* amorphous InGaZnO_x (In/Ga/Zn molar ratio 2/3/1), Ga atom (bonded to 5 O at 1.89 to 2.02 Å), defect-free, melt-quenched sample 3: DFT (r2SCAN) (remark: such values missed their lab check; a learned potential made the glass) quadrupole coupling C_Q of ⁷¹Ga 15.0 MHz, field-gradient asymmetry η 0.52
* amorphous Ga-Zn oxide (Ga:Zn = 5:1), Ga atom (with a share of the trapped electrons; neighbours O at 1.86, 1.90 and 1.94 Å; nearest metal Ga at 2.46 Å; 1.56 Å from the defect) at an O vacancy (charge 0; the missing O was bonded to 3 Ga and 1 Zn; nearest metals Ga at 1.6 Å, Ga at 1.8 Å, Ga at 2.1 Å, Zn at 2.7 Å and Ga at 3.5 Å): LAK on r²SCAN geometries (remark: such values missed their lab check; a learned potential made the glass) quadrupole coupling C_Q of ⁷¹Ga -19.1 MHz, field-gradient asymmetry η 0.57
* amorphous indium-gallium oxide (1:2 In:Ga), Ga atom (bonded to 4 O at 1.85 to 1.88 Å) (the higher in coupling of 2 such), defect-free, melt-quenched sample 3: DFT (r2SCAN) (remark: such values missed their lab check; a learned potential made the glass) quadrupole coupling C_Q of ⁷¹Ga 16.7 MHz, field-gradient asymmetry η 0.41
* amorphous gallium-zinc oxide (2:1 Ga:Zn), Ga atom (bonded to 4 O; to 5 O without the defect; 2.45 Å from the defect) at an O vacancy (charge +2; the missing O was bonded to 3 Ga and 1 Zn; nearest metals Ga at 2.4 Å, Ga at 2.4 Å, Ga at 2.5 Å, Zn at 2.7 Å and Zn at 3.0 Å): HSE06 on r²SCAN geometries (remark: such values missed their lab check; a learned potential made the glass; includes a lasting rearrangement of the glass) quadrupole coupling C_Q of ⁷¹Ga 15.5 MHz
* amorphous InGaZnO_x (In/Ga/Zn molar ratio 1/4/1), Ga atom (bonded to 4 O; 3.00 Å from the defect) at an O vacancy (charge 0; the missing O was bonded to 3 Ga; nearest metals Ga at 1.2 Å, Ga at 1.7 Å, Ga at 3.0 Å, Zn at 3.1 Å and Ga at 3.5 Å): DFT (r2SCAN) (remark: such values missed their lab check; a learned potential made the glass) quadrupole coupling C_Q of ⁷¹Ga -19.3 MHz, field-gradient asymmetry η 0.86
* amorphous indium-gallium oxide (1:1 In:Ga), Ga atom (bonded to 4 O; 3.93 Å from the defect) at an O vacancy (charge 0; the missing O was bonded to 3 In and 1 Ga; nearest metals Ga at 1.6 Å, In at 2.1 Å, In at 2.6 Å, In at 2.6 Å and Ga at 3.6 Å): LAK on r²SCAN geometries (remark: such values missed their lab check; a learned potential made the glass) quadrupole coupling C_Q of ⁷¹Ga 20.1 MHz
* amorphous InGaZnO_x (In/Ga/Zn molar ratio 3/1/1), Ga atom (bonded to 4 O; 3.70 Å from the defect) at interstitial H (charge -1; as H on metal; nearest metals Zn at 1.6 Å, In at 2.3 Å, In at 2.6 Å, Zn at 3.7 Å and Ga at 3.7 Å): HSE06 on r²SCAN geometries (remark: such values missed their lab check; a learned potential made the glass; usually not the lowest form at this charge; includes a lasting rearrangement of the glass) quadrupole coupling C_Q of ⁷¹Ga -8.9 MHz
* amorphous In-Ga-Zn oxide (In:Ga:Zn = 3:2:1), Ga atom (bonded to 4 O; 3.08 Å from the defect) at interstitial H (charge +1; as a hydroxyl; nearest metals Ga at 2.4 Å, Zn at 2.5 Å, Ga at 2.8 Å, Zn at 2.9 Å and Ga at 3.1 Å): HSE06 on r²SCAN geometries (remark: such values missed their lab check; a learned potential made the glass) quadrupole coupling C_Q of ⁷¹Ga -18.9 MHz
* amorphous In-Ga-Zn oxide (In:Ga:Zn = 2:1:1), Ga atom (bonded to 4 O; to 5 O without the defect; 2.20 Å from the defect) at an O vacancy holding one H (charge +1; as H on metal; the missing O was bonded to 1 In and 2 Ga; nearest metals Ga at 1.7 Å, Ga at 2.2 Å, In at 2.3 Å, In at 3.0 Å and Zn at 3.4 Å): DFT (r2SCAN) (remark: such values missed their lab check; a learned potential made the glass) quadrupole coupling C_Q of ⁷¹Ga 27.5 MHz, field-gradient asymmetry η 0.35
* amorphous InGaZnO_x (In/Ga/Zn molar ratio 2/1/2), Ga atom (bonded to 4 O; 3.85 Å from the defect) at an O vacancy (charge +2; the missing O was bonded to 2 In, 1 Ga and 1 Zn; nearest metals Zn at 2.0 Å, Ga at 2.5 Å, In at 2.6 Å, In at 2.7 Å and Ga at 2.8 Å): DFT (r2SCAN) (remark: such values missed their lab check; a learned potential made the glass) quadrupole coupling C_Q of ⁷¹Ga 19.0 MHz, field-gradient asymmetry η 0.54
* amorphous In-Ga oxide (In:Ga = 2:1), Ga atom (bonded to 5 O at 1.88 to 2.02 Å), defect-free, quenched sample 6: HSE06 on r²SCAN geometries (remark: such values missed their lab check; a learned potential made the glass) quadrupole coupling C_Q of ⁷¹Ga 8.7 MHz
* Ga$_2$O$_3$ with an amorphous structure, Ga atom (neighbours O at 1.89, 1.94, 1.94 and 1.97 Å; H at 1.65 Å; nearest metal Ga at 2.79 Å; 1.65 Å from the defect) at interstitial H (charge -1; as H on metal; nearest metals Ga at 1.7 Å, Ga at 1.8 Å, Ga at 2.6 Å, Ga at 2.9 Å and Ga at 3.2 Å): LAK on r²SCAN geometries (remark: such values missed their lab check; a learned potential made the glass; usually not the lowest form at this charge) quadrupole coupling C_Q of ⁷¹Ga 15.9 MHz, field-gradient asymmetry η 0.83
* amorphous In-Ga oxide (In:Ga = 1:5), Ga atom (neighbours O at 1.79, 1.83 and 1.87 Å; H at 1.64 Å; nearest metal Ga at 3.04 Å; 1.64 Å from the defect) at an O vacancy holding one H (charge +1; as H on metal; the missing O was bonded to 1 In and 2 Ga; nearest metals Ga at 1.7 Å, Ga at 1.8 Å, In at 2.6 Å, Ga at 3.3 Å and In at 3.7 Å): LAK on r²SCAN geometries (remark: such values missed their lab check; a learned potential made the glass; the sign means little, as η is near 1) quadrupole coupling C_Q of ⁷¹Ga -11.5 MHz, field-gradient asymmetry η 0.97
* amorphous InGaZnO_x (In/Ga/Zn molar ratio 1/3/6), Ga atom (bonded to 4 O at 1.83 to 1.88 Å), defect-free, melt-quenched sample 5: HSE06 on r²SCAN geometries (remark: such values missed their lab check; a learned potential made the glass) quadrupole coupling C_Q of ⁷¹Ga -16.7 MHz
* amorphous In-Ga-Zn oxide (In:Ga:Zn = 2:1:3), Ga atom (bonded to 4 O; 2.69 Å from the defect) at interstitial H (charge -1; as a hydroxyl; nearest metals Zn at 2.3 Å, Zn at 2.4 Å, Ga at 2.7 Å, Zn at 2.9 Å and Ga at 3.0 Å): LAK on r²SCAN geometries (remark: such values missed their lab check; a learned potential made the glass; it may ionize in a larger cell; metals trap two of the electrons, and in HSE06 such forms are almost never as stable as charge +1) quadrupole coupling C_Q of ⁷¹Ga 18.4 MHz
* amorphous gallium-zinc oxide (1:1 Ga:Zn), Ga atom (bonded to 4 O; 3.22 Å from the defect) at interstitial H (charge -1; as H on metal; nearest metals Zn at 1.6 Å, Zn at 2.0 Å, Zn at 3.2 Å, Ga at 3.2 Å and Zn at 3.5 Å): DFT (r2SCAN) (remark: such values missed their lab check; a learned potential made the glass; usually not the lowest form at this charge; the sign means little, as η is near 1) quadrupole coupling C_Q of ⁷¹Ga 17.6 MHz, field-gradient asymmetry η 0.99
* amorphous InGaZnO_x (In/Ga/Zn molar ratio 4/2/3), Ga atom (neighbours O at 1.84, 1.86 and 1.89 Å; H at 1.52 Å; nearest metal In at 3.05 Å; 1.52 Å from the defect) at an O vacancy with one H 2.2 Å away (charge -1; as H on metal; the missing O was bonded to 2 In and 2 Ga; the metals nearest to the vacant site are In at 1.5 Å, Zn at 1.7 Å, In at 2.3 Å, Ga at 2.8 Å and Ga at 3.7 Å): DFT (r2SCAN) (remark: such values missed their lab check; a learned potential made the glass; metals trap two of the electrons, and in HSE06 such forms are almost never as stable as charge +1) quadrupole coupling C_Q of ⁷¹Ga -25.9 MHz, field-gradient asymmetry η 0.36
* amorphous gallium-zinc oxide (1:2 Ga:Zn), Ga atom (bonded to 4 O at 1.81 to 1.86 Å), defect-free, melt-quenched sample 3: HSE06 on r²SCAN geometries (remark: such values missed their lab check; a learned potential made the glass) quadrupole coupling C_Q of ⁷¹Ga -14.1 MHz
* amorphous In-Ga-Zn oxide (In:Ga:Zn = 1:1:4), Ga atom (bonded to 4 O; 3.94 Å from the defect) at interstitial H (charge -1; as a hydroxyl; nearest metals Zn at 2.5 Å, In at 2.6 Å, Zn at 2.9 Å, In at 2.9 Å and Zn at 3.4 Å): LAK on r²SCAN geometries (remark: such values missed their lab check; a learned potential made the glass; metals trap two of the electrons, and in HSE06 such forms are almost never as stable as charge +1; includes a lasting rearrangement of the glass) quadrupole coupling C_Q of ⁷¹Ga -12.8 MHz
* amorphous InGaZnO_x (In/Ga/Zn molar ratio 3/1/2), Ga atom (bonded to 5 O; 3.90 Å from the defect) at an O vacancy with one H 3.3 Å away (charge -1; as H on metal; the missing O was bonded to 3 In and 1 Zn; the metals nearest to the vacant site are In at 1.7 Å, In at 2.1 Å, In at 2.5 Å, In at 2.7 Å and Zn at 3.7 Å): HSE06 on r²SCAN geometries (remark: such values missed their lab check; a learned potential made the glass; it may ionize in a larger cell; metals trap two of the electrons, and in HSE06 such forms are almost never as stable as charge +1) quadrupole coupling C_Q of ⁷¹Ga -20.9 MHz
* amorphous InGaZnO_x (In/Ga/Zn molar ratio 5/1/6), Ga atom (bonded to 4 O; 3.14 Å from the defect) at interstitial H (charge -1; as H on metal; nearest metals In at 1.8 Å, Ga at 2.2 Å, Zn at 2.6 Å, Zn at 2.7 Å and Ga at 2.9 Å): HSE06 on r²SCAN geometries (remark: such values missed their lab check; a learned potential made the glass; usually not the lowest form at this charge; the sign means little, as η is near 1) quadrupole coupling C_Q of ⁷¹Ga 23.5 MHz
* amorphous In-Ga-Zn oxide (In:Ga:Zn = 1:3:2), Ga atom (bonded to 4 O at 1.81 to 1.90 Å), defect-free, quenched sample 6: HSE06 on r²SCAN geometries (remark: such values missed their lab check; a learned potential made the glass) quadrupole coupling C_Q of ⁷¹Ga 23.4 MHz